tetragonal Ag12Zn3In [P4/mmm] by r²SCAN -> average imaginary part of the interband relative permittivity (800–2500 nm) 23